Computed values

Cs2CdSeS (space group Ima2) by SCAN+rVV10 -> hole mass (harmonic mean over directions) 1.705 m_e, energy of mixing from Cs2CdS2 and Cs2CdSe2 in the Ibam structure 3.420 meV/atom